First-principles data

When adsorbed Ti(CH3)2 + adsorbed H → adsorbed Ti(CH3) + adsorbed CH4 on Si-terminated C54-TiSi2(111) is calculated with rev-vdW-DF2 (remark: a lower path, on which other bonds change too, may exist), the Ti-C distance in the transition state (breaking bond) is 2.22 Å, the C-H distance in the transition state (forming bond) is 1.65 Å, the magnitude of the transition state's imaginary frequency (rigid slab) is 793 cm-1, the net Bader charge on the adsorbate in the transition state is 0.39 e and the zero-point correction to the forward barrier is -0.06 eV.